DFT results

Compound & Symmetry & Functional & Remark & Magnetic moment [μB per atom] \\
\hline
triclinic OsCl$_5$ & P-1 & r²SCAN+rVV10 & - & 0.00 \\
triclinic CuCoScF$_7$ & P-1 & r²SCAN+U & - & 0.00 \\
triclinic Ge$_3$Se$_4$ & P-1 & r²SCAN+rVV10 & - & 0.00 \\
Ca2Hf7O16 & R-3 & r2SCAN & - & 0.00 \\
monoclinic Zn$_4$CoMnGe$_3$Te$_9$ & Cm & r2SCAN & - & 0.00 \\
tetragonal Sc$_3$Ge$_2$ & I4/mcm & r2SCAN & the magnetic order is undecided & 0.06 \\
monoclinic HfZrTi$_2$Mn$_8$ & Cm & r2SCAN & - & 0.69 \\
Cr4B & P63mc & r2SCAN & - & 0.00 \\
triclinic In$_2$Ge & P-1 & r2SCAN & - & 0.00 \\
SrAgTiNbO6 & R3 & r2SCAN & - & 0.00 \\
monoclinic Fe$_3$TaSe$_5$ & C2/m & r²SCAN+rVV10 & - & 0.00 \\
tetragonal Cu$_2$Ni$_5$O$_8$ & I4/m & r²SCAN+U & - & 0.00 \\
monoclinic Ca$_3$Fe$_2$Cu$_2$As$_4$ & Pm & r2SCAN & - & 0.00 \\
Ruddlesden-Popper Sr$_2$TiO$_4$ & I4/mmm & PBE0 & - & 0.00 \\
orthorhombic MnFe$_5$B$_3$ & Cmcm & r2SCAN & - & 1.60 \\
monoclinic VZnC & C2/m & r2SCAN & - & 0.00 \\
rhombohedral Y$_2$Ir$_3$In & R-3m & r2SCAN & - & 0.00 \\
orthorhombic LaRuSiO$_5$ & P2$_1$2$_1$2$_1$ & r2SCAN & the magnetic order is undecided & 0.12 \\
monoclinic Hg$_3$IrO$_6$ & C2/c & r2SCAN & - & 0.00 \\
NaHfS2 & R-3m & r²SCANh & - & 0.00 \\
orthorhombic Lu$_2$NiO$_5$ & Pnma & r²SCAN+U & - & 0.00 \\
Sr2Al2O5 & P-3m1 & r2SCAN & - & 0.00 \\
monoclinic Y$_4$N$_2$SeS$_2$ & C2/m & r2SCAN & - & 0.00 \\
orthorhombic HgCd$_2$Te$_3$ & Imm2 & HSEsol & - & 0.00 \\
cubic HfMoMn$_4$ & F-43m & PBEsol & - & 0.00 \\
Ti2CrAl5 & P4/mmm & r2SCAN & - & 0.00 \\
monoclinic ThC & C2/m & r2SCAN & the magnetic order is undecided & 0.15 \\
In2GeSe4 & C2/m & r²SCAN+rVV10 & - & 0.00 \\
tetragonal RbCaSb & P4/nmm & r²SCAN+rVV10 & - & 0.00 \\
tetragonal Y$_2$Se$_3$ & P4$_2$/nmc & r²SCAN+rVV10 & - & 0.00 \\
hexagonal La$_3$MoAs$_5$ & P6$_3$/mcm & r²SCAN+rVV10 & - & 0.15 \\
orthorhombic Pa$_2$CrSi$_2$ & Pbam & r2SCAN & - & 0.00 \\